Calculated properties

Formula & Symmetry & Case & Theory & Remark & Result \\
\hline
gamma-MoC & P-6m2 & - & optB88-vdW//rev-vdW-DF2 & not checked against measurements & G$_{f}$ at 200 °C (harmonic phonon calculation) -0.175 eV atom⁻¹; G$_{f}$ at 300 °C (harmonic phonon calculation) -0.173 eV atom⁻¹; G$_{f}$ at 400 °C (harmonic phonon calculation) -0.170 eV atom⁻¹ \\
gas-phase reaction MoOCl4 + H2 → Mo(O)HCl3 + HCl & - & - & transition-state theory on ωB97M(2)//PBE0-D3(BJ) & not checked against measurements & log10(k′/s⁻¹), with k′ the pseudo-first-order rate constant at 100 Pa co-reactant and 200 °C -10.7; log10(k′/s⁻¹), with k′ the pseudo-first-order rate constant at 100 Pa co-reactant and 300 °C -8.1; log10(k′/s⁻¹), with k′ the pseudo-first-order rate constant at 100 Pa co-reactant and 400 °C -6.3 \\
gas-phase dissociative electron attachment e⁻ + SnMeF2 → SnMeF⁻ + F & - & - & PBE0-D3(BJ)//ωB97X-D3(BJ) & not checked against measurements & thermochemical onset at 0 K 2.60 eV \\
amorphous Si$_{3}$N$_{4}$ with surface densities of 4.3 NH$_{2}$ and 4.3 NH per nm² & - & reaction [C2H3O2]* + Ru(tmm)(CO)3 → [C2H3O2]Ru(tmm)(CO)2* + CO (Ru(tmm)(CO)3 = tricarbonyl(trimethylenemethane)ruthenium) at a full inhibitor layer of acetic acid (bound by AcOH + NH2* → C2H3O2* + NH3; 4.3 per nm²), less one molecule per cell,, 1.16 nm² cell, gas at 10 Pa & transition-state theory on HSE06-D3(BJ)//r2SCAN+rVV10 & not checked against measurements; an unconfirmed saddle; its edge-sharing tetrahedra may be unusually reactive; one patch of a glass that a learned potential made; the slab has a lower form; with estimated vibrations & log10 of the forward rate constant from the adsorbed state (s⁻¹) at 250 °C -3.2 \\
cyclo[C(O)CH$_{2}$CHCHCHCH$_{2}$CH$_{2}$CH](ads) + O(ads) → cyclo[C(O)CH$_{2}$CHCHCHCHCH$_{2}$CH](ads) + OH(ads) on Cu(111) & - & - & rev-vdW-DF2 & - & length of the breaking C-H bond in the transition state 1.34 Å; d$_{TS}$(H-O), forming bond 1.25 Å; magnitude of the imaginary frequency at the transition state in the rigid-slab approximation 1347 cm^-1; net atomic Bader charges summed over the adsorbate in the transition state -1.41 e; ZPE(TS) − ZPE(reactant state) -0.15 eV \\
corundum-type Ga$_{2}$O$_{3}$ & - & C replacing Ga (C$_\text{Ga}$), charge +1, C relaxed off the site, no free-carrier scattering, 1e20 defects/cm³, 300 K, relaxation-time approximation & HSE06 (partly with r2SCAN force constants) + T-matrix and Boltzmann transport & the same calculation in r2SCAN missed its lab check on dopants that give free carriers; the defect's scattering is probably a little low & phonon frequency f_50 at 50% of the accumulated κ$_{ph}$ 2.4 THz; mean free path below which phonons carry 50% of the heat 51 nm \\
amorphous InGaZnO$_{4}$ surface with OH at an areal density of 6.9 nm⁻² & - & Si atom (in a molecule with no bond to the surface; bonded to N and 3 C) of intact adsorbed SiMe3(NMe2), coverage 0.86 per nm² & PBEsol ΔSCF on r2SCAN+rVV10 geometries & not checked against measurements; one small patch, and a learned potential made the glass; the surface is metastable, as it has a lower form & binding-energy shift ΔE$_{B}$ of the Si 2p3/2 level from that of Si bound to N and 3 C in gaseous (CH3)3SiN(CH3)2 -0.53 eV \\
ordered Hf$_{0.5}$Zr$_{0.5}$O$_{2}$ & Pc, no. 7 & complex of H at an interstitial site and F replacing O (H$_\text{i}$–F$_\text{O}$), polar orthorhombic phase, Hf and Zr in alternate (001) planes, charge -2, on the O site with 2 Zr at 2.04 to 2.16 Å and 1 Hf at 2.13 Å & r2SCAN meta-GGA & such values missed their lab check & initial-state O 1s core-level binding energy shift relative to the pristine crystal for an atom 3.2 Å from the defect center -0.51 eV; initial-state O 1s core-level binding energy shift relative to the pristine crystal for an atom 3.3 Å from the defect center -0.17 eV; initial-state O 1s core-level binding energy shift relative to the pristine crystal for an atom 3.4 Å from the defect center -0.66 eV; initial-state O 1s core-level binding energy shift relative to the pristine crystal for an atom 3.6 Å from the defect center -0.28 eV; initial-state O 1s core-level binding energy shift relative to the pristine crystal for an atom 4.8 Å from the defect center -0.55 eV; initial-state O 1s core-level binding energy shift relative to the pristine crystal for an atom 5.0 Å from the defect center -0.43 eV \\
the reaction NH3* + O* → NH2* + OH* on Si-terminated IrSi(011) (axes b < a < c) & - & - & harmonic transition-state theory on r2SCAN+rVV10//rev-vdW-DF2 & the same calculation in rev-vdW-DF2 missed its lab check on barriers; the saddle is mainly another motion than the bond's breaking & log10(k$_{rev}$/s⁻¹) at 300 °C, per site at unit coverages 2.0 \\
isolated neutral As–Br atom pair & - & lowest electronic state found & scalar-relativistic r2SCAN & - & highest occupied molecular orbital energy at a separation of 0.25 Å -3.61 eV; highest occupied molecular orbital energy at a separation of 0.3 Å -3.26 eV; highest occupied molecular orbital energy at a separation of 0.35 Å -4.23 eV; highest occupied molecular orbital energy at a separation of 0.4 Å -6.18 eV; highest occupied molecular orbital energy at a separation of 0.45 Å -3.66 eV; highest occupied molecular orbital energy at a separation of 0.5 Å -2.95 eV \\
a-InGaZnO (In:Ga:Zn = 1:1:2) & - & In atom (neighbours O at 2.04, 2.11, 2.13, 2.16 and 2.21 Å; nearest metal Ga at 2.99 Å; 4.44 Å from the defect) at an O vacancy (charge +1; the missing O was bonded to 2 Ga and 1 Zn; nearest metals Ga at 1.6 Å, Ga at 2.0 Å, Zn at 2.3 Å, Zn at 3.5 Å and Ga at 3.6 Å) & HSE06 on r2SCAN geometries & a learned potential made the glass; this form is never the stable one in HSE06 & s-like net spin within the atom's PAW radius 0.002 electrons; on-site p spin magnetisation within the PAW radius 0.001 electrons; d component of the site-projected spin magnetisation (PAW sphere) 0.000 electrons \\
reaction Ru(Me-amd)* + H* → Ru* + HMe-amd* on Al-terminated RuAl(100) & - & HMe-amd: N,N'-dimethylacetamidine, Me-amd: N,N'-dimethylacetamidinate & rev-vdW-DF2 & this method missed its lab check; the saddle is only one stage's, and another may be higher; a lower path, on which other bonds change too, may exist; DFT didn't follow the whole path & E$_{TS}$ − E$_{IS}$, with the reactants adsorbed separately as the initial state 1.28 eV \\
gaseous ScCl3(NH3)⁻ & - & doublet, anion of: amminetrichloroscandium & ωB97X-D3(BJ) & - & vibrational zero-point energy 1.112 eV; lowest vibrational frequency in the harmonic approximation 53 cm^-1; highest harmonic frequency ω$_{max}$ 3659 cm^-1 \\
monoclinic (P21/c) HfO2 with La on 3.12% of the cation sites and F on 1.56% of the anion sites & - & stress-free, one quasi-random Hf31LaO63F cell & r2SCAN+rVV10 & - & orientationally averaged static dielectric constant, clamped cell 17.6; lowest principal static κ at fixed strain 14.4; intermediate principal low-frequency dielectric constant at constant strain, ionic plus electronic 18.4; ε$_{max}$^S (static, largest principal value) 19.9 \\
amorphous Al2O3 with 7.2 OH per nm² & - & C atom (bonded to 3 H and C) of intact adsorbed SiMe3(OEt), coverage 0.90 per nm² & PBEsol ΔSCF on r2SCAN+rVV10 geometries & its lab check passed, but had no case like this; one small patch, and a learned potential made the glass; the surface is metastable, as it has a lower form & C 1s XPS binding energy referred to the vacuum level of the surface before adsorption and calibrated to a single measured peak 290.43 eV \\
amorphous In-Zn oxide (In:Zn = 5:1) & - & In atom (with a share of the trapped electrons; neighbours O at 2.09, 2.13, 2.24, 2.30 and 2.48 Å; nearest metal In at 2.82 Å; 5.06 Å from the defect) at interstitial H (charge -1; as a hydroxyl; nearest metals In at 2.4 Å, In at 2.6 Å, In at 2.6 Å, In at 2.9 Å and In at 3.0 Å) & r2SCAN meta-GGA & such values missed their lab check, which had only other elements; a learned potential made the glass; it may ionize in a larger cell; metals trap two of the electrons, and in HSE06 such forms are almost never as stable as charge +1; includes a lasting rearrangement of the glass & C_Q(¹¹⁵In) 259 MHz; quadrupolar asymmetry 0.72 \\
α-cristobalite SiO$_{2}$(101) surface with a single-silanol density of 4.9 nm⁻² & - & reaction O-SiMe3* + MoO2Cl2 → O-MoO2Cl* + SiMe3Cl (inhibitor's displacement; following O-H* + SiMe3(NMe2) → O-SiMe3* + HNMe2; the grafted Si is bonded to one O of the surface), 1.63 nm² cell & r2SCAN+rVV10 & - & Mo–O distance for the bond formed in the reaction, in the product 1.86 Å \\
Cl substituting for Ti at the coincidence interface of C54 TiSi2(001) with Si-terminated 3C-SiC(111) & - & one solute atom per 0.59 nm², matched at 3:7 surface cells, rotated by 10.7°, SiC strained by 1.6% and 1%, with a the shortest axis and c the longest & r2SCAN meta-GGA & this method missed its lab check; an idealized interface, with no sites tried inside the SiC; the two sides sheared, so it depends on the coverage & solute-induced change in the work of separation per solute atom in the Rice-Wang model, solute on the TiSi$_{2}$ side after fracture (negative = embrittling) -2.39 eV; change in work of separation per unit area, solute on the TiSi$_{2}$ fracture surface -0.65 J/m² \\
clean Al(111) & - & Cl atom (bonded to Al of the surface) of the adsorbed product of the step MoCl4* → MoCl3* + Cl* (earlier: MoCl5 dissociates at its bond to Cl), coverage 0.91 per nm² & RPBE ΔSCF on r2SCAN+rVV10 geometries & its lab check passed, but had no case like this; the product may have lower forms & Cl 2p3/2 core-electron binding energy (CEBE) from E$_{F}$ on a scale anchored to one measured line 198.52 eV \\
pristine (010) facet of Pnma NiSi (smallest lattice constant b) & - & Cl atom (bonded to W, and to Si of the surface; one of 2 alike) of intact adsorbed WOCl4, coverage 0.89 per nm² & PBEsol ΔSCF on r2SCAN+rVV10 geometries & its lab check passed, but had no case like this; the thin slab distorts; the surface is metastable, as it has a lower form; at best metastable, as a reacted form is lower & Cl 2p3/2 core-electron binding energy (CEBE) from E$_{F}$ on a scale anchored to one measured line 199.19 eV \\
aqueous [Sr(H2PO4)(H2O)7]⁺ & - & square antiprismatic, singlet, ligand bound by 1 phosphoryl O, protonated at phosphoryl O ×2; ligand, in any protonation state: phosphate & ωB97M-V/SMD//B3LYP-D4 with 12 explicit outer waters & - & total intrinsic atomic orbital (IAO) charge on the outer waters 0.49 e \\
Mo(111) with adsorbed MoF$_{6}$ & - & - & detailed balance with unit sticking on rev-vdW-DF2 & this method missed its lab check on binding energies & log10 k$_{des}$(200 °C) in s⁻¹ -20.0; log10 k$_{des}$(300 °C) in s⁻¹ -14.1; log10 k$_{des}$(400 °C) in s⁻¹ -10.0 \\
product complex of the vapor-phase ligand redistribution Ga(CH$_{3}$)$_{3}$ + SiH$_{2}$I$_{2}$ → Ga(CH$_{3}$)$_{2}$I + SiH$_{2}$ICH$_{3}$ & - & singlet & r2SCAN-D4//ωB97X-D3(BJ) & not checked against measurements & H − H(separated reactants) at 298 K -118.4 kJ mol⁻¹ \\
gas-phase dissociative electron attachment e⁻ + SeH(NMe2) → SeH + NMe2⁻ & - & - & B2GP-PLYP-D3(BJ)//ωB97X-D3(BJ) & not checked against measurements & thermochemical onset at 0 K 1.54 eV \\